Computed values

adsorbed Cu monomer on compressively strained Al(111) (1.5%, biaxial) by r²SCAN+rVV10 -> adatom–Al bond length (shortest) at the most stable site 2.38 angstrom, Δz from the clean surface's topmost atom, at the most stable binding site 1.68 angstrom, adatom local spin magnetic moment, magnitude, by Hirshfeld analysis at the energetically most favourable site 0.00 μB, hcp-site energy referenced to the fcc site -0.005 eV